Within TASK, O vacancy with 2 added H atoms near the amorphous HfO2/amorphous SiO2 interface (at a depth of 2.7 Å in amorphous HfO2 from interface 1) (remark: one site in one model; a metastable level in HSE06; the glass itself may hold the carrier; the same calculation in HSE06 missed its lab check) is found to have an ε(+2/+1) − E_VBM, a-HfO2 of 4.33 eV and an ε(0/-1) − E_VBM, a-HfO2 of 4.63 eV. Within HISS, O vacancy near the amorphous HfO2/amorphous Al2O3 interface (at a depth of 1.9 Å in amorphous HfO2 from interface 1) (remark: one site in one model; a metastable level in HSE06; the same calculation in HSE06 missed its lab check) is found to have an ε(+1/0) − E_VBM, a-HfO2 of 4.50 eV, an ε(0/-1) − E_VBM, a-HfO2 of 5.22 eV and an ε(-1/-2) − E_VBM, a-HfO2 of 5.06 eV.